DFT results

Crystal	System	Method	Remark	Result
gaseous B(CF3)2	name: bis(trifluoromethyl)boron	ωB97X-D3(BJ)	-	E_ZPE 0.838 eV
gaseous GaBr2	name: gallium dibromide	ωB97X-D3(BJ)	-	E_ZPE 0.042 eV
gaseous MgF2⁺	doublet, cation of: magnesium difluoride	ωB97X-D3(BJ)	-	E_ZPE 0.092 eV
gaseous BMe2Et	name: ethyldimethylborane	ωB97X-D3(BJ)	-	E_ZPE 3.882 eV
gaseous SiF⁺	singlet, cation of: fluorosilylidyne radical	ωB97X-D3(BJ)	-	E_ZPE 0.065 eV; harmonic frequency ωe 1041 1/cm
gaseous FeCl(CO)4⁻	singlet, anion of: tetracarbonylchloroiron	ωB97X-D3(BJ)	-	E_ZPE 0.953 eV
gaseous RuI2(CO)4	name: tetracarbonyldiiodoruthenium	ωB97X-D3(BJ)	-	E_ZPE 0.986 eV
gaseous Ti(MeCp)Cl3⁻	doublet, anion of: trichloro(methylcyclopentadienyl)titanium	ωB97X-D3(BJ)	-	E_ZPE 3.158 eV
gaseous SiCl2(NMe2)⁺	singlet, cation of: dichloro(dimethylamido)silicon	ωB97X-D3(BJ)	-	E_ZPE 2.415 eV
gaseous BF3(PMe3)⁺	doublet, in loosely held pieces, cation of: trifluoro(trimethylphosphine)boron	ωB97X-D3(BJ)	-	E_ZPE 3.436 eV
gaseous ZrF2(NMe2)⁺	singlet, cation of: (dimethylamido)difluorozirconium	ωB97X-D3(BJ)	-	E_ZPE 2.361 eV
gaseous InCl2Br⁻	doublet, anion of: bromodichloroindium	ωB97X-D3(BJ)	-	E_ZPE 0.065 eV
gaseous TaCl4(NSi2H6)	name: tetrachloro(disilylamido)tantalum	ωB97X-D3(BJ)	-	E_ZPE 1.738 eV
gaseous Mo(CO)2	name: dicarbonylmolybdenum	ωB97X-D3(BJ)	a ground state's spin is unsure	E_ZPE 0.434 eV; harmonic wavenumber of the lowest-frequency vibration 111 1/cm; harmonic wavenumber of the highest-frequency mode 2061 1/cm
gaseous WH6⁺	doublet, rearranged, cation of: tungsten hexahydride	ωB97X-D3(BJ)	-	E_ZPE 1.215 eV; harmonic wavenumber of the lowest-frequency vibration 169 1/cm; harmonic wavenumber of the highest-frequency mode 2598 1/cm
gaseous PO(OMe)2⁺	singlet, cation of: dimethoxooxophosphorus	ωB97X-D3(BJ)	-	E_ZPE 2.499 eV
gaseous ReH	name: rhenium monohydride	ωB97X-D3(BJ)	-	E_ZPE 0.131 eV; harmonic frequency ωe 2118 1/cm
gaseous Ti(SMe)4⁺	doublet, rearranged, cation of: tetrakis(methanethiolato)titanium	ωB97X-D3(BJ)	-	E_ZPE 4.288 eV
gaseous GeO(OH)2	name: dihydroxooxogermanium	ωB97X-D3(BJ)	-	E_ZPE 0.852 eV; harmonic wavenumber of the lowest-frequency vibration 235 1/cm; harmonic wavenumber of the highest-frequency mode 3869 1/cm
gaseous ScBr2(NH2)	name: amidodibromoscandium	ωB97X-D3(BJ)	-	E_ZPE 0.724 eV; harmonic wavenumber of the lowest-frequency vibration 62 1/cm; harmonic wavenumber of the highest-frequency mode 3640 1/cm
gaseous Al(EtCp)⁺	doublet, cation of: (ethylcyclopentadienyl)aluminium	ωB97X-D3(BJ)	-	E_ZPE 3.872 eV
gaseous NbO(NH2)2⁺	singlet, cation of: diamidooxoniobium	ωB97X-D3(BJ)	-	E_ZPE 1.505 eV; harmonic wavenumber of the lowest-frequency vibration 164 1/cm; harmonic wavenumber of the highest-frequency mode 3611 1/cm
gaseous WOCl4(AsH3)	name: (arsine)tetrachlorooxotungsten	ωB97X-D3(BJ)	-	E_ZPE 0.924 eV
gaseous SiMe3⁻	singlet, anion of: trimethylsilyl radical	ωB97X-D3(BJ)	-	E_ZPE 2.944 eV